Simulation summary

[DFT-r2SCAN] C in Fd-3m, substitutional Te dopant, charge state +1, 1 unpaired electron: distance of the tellurium atom from its nominal lattice position = 0.15 angstrom
[harmonic transition-state theory on r²SCAN+rVV10//rev-vdW-DF2] reaction SiH2Cl2* → SiH2Cl* + Cl* on Si-terminated MnP-type RhSi(011) (axes b < a < c) precovered with 4.4 CH2CHCH2 per nm², surface cell area 1.58 nm² (remark: the same calculation in rev-vdW-DF2 missed its lab check on clean surfaces' barriers; the barrier may be too high, as the path starts above the reactants' lowest state; the layer rearranges into a higher form than its reference, and a lower one may exist): lg(k_fwd/s⁻¹) at 200 °C = -15.1, lg(k_fwd/s⁻¹) at 300 °C = -10.5, lg(k_fwd/s⁻¹) at 400 °C = -7.3, log10 of the unblocked reaction probability per gas-surface encounter at 300 °C (no blocking by the layer) = -23.2